Crystal  Symmetry  System  Theory  Mean outward displacement of first-shell atoms from the defect site [Å]  Largest displacement of a host atom [Å]
CoSbS  P213  neutral V_{Co}, 24 atoms/cell  DFT (r2SCAN)  0.047  0.144